DFT results

## TlLiOS [P4/nmm]
vdW-DF-cx results
lowest zone-centre optic mode frequency (negative when imaginary): -91.88 cm-1

## NiCuAl2 [P4/mmm], +1% uniaxial strain along [001]
DFT (PBEsol) results
lowest zone-centre optic mode frequency (negative when imaginary): 150.5 cm-1

## GaTe, two-dimensional crystal
PET-MAD-S 1.6+D3(BJ) (machine-learned potential) results
lowest zone-centre optic mode frequency (negative when imaginary): 45.32 cm-1

## FeTi2CSn [P4/mmm]
MACE-MPA-0 (machine-learned potential) results
remark: not the ground state
lowest zone-centre optic mode frequency (negative when imaginary): -68.03 cm-1

## YSc4InN6 [Cm]
PET-OMAD-S (machine-learned potential) results
lowest zone-centre optic mode frequency (negative when imaginary): 112.7 cm-1

## InGa2Sb3 [I-4m2], +2.4% biaxial strain in the (100) plane, other dimensions held
PET-OMAD-S+D3(BJ) (machine-learned potential) results
lowest zone-centre optic mode frequency (negative when imaginary): 42.99 cm-1

## MoSeTe [R3m], +2.4% biaxial strain in the (0001) plane, other dimensions held
DFT-LDA results
lowest zone-centre optic mode frequency (negative when imaginary): 138.4 cm-1

## AlB2-type TaB2 [P6/mmm], -0.75% biaxial strain in the (0001) plane
DFT (PBE) results
lowest zone-centre optic mode frequency (negative when imaginary): 405.4 cm-1